First-principles data

## Ca3Pd3Ag in #63
r²SCAN results
mean Bader basin volume (Ca): 14.7 Å³
mean Bader basin volume (Pd): 29.3 Å³
mean Bader basin volume (Ag): 25.2 Å³

## LaMoN3 in #15
r²SCAN shifted to the HSE06 gap results
refractive index at long wavelengths: 2.68
electronic permittivity: 7.18
refractive index at 589 nm: 2.89
birefringence at long wavelengths: 0.259
birefringence at 589 nm: 0.313
Abbe number: 9.3

## Na2CeThSe4 in #10
r²SCAN+rVV10 results
energy of formation: -1.8 eV per atom

## Ba2InSbS5 in Cmc21
r²SCAN+rVV10 results
electron mass (along a): 0.22 m_e
electron mass (along c): 0.79 m_e
electron mass (along b): 1.4 m_e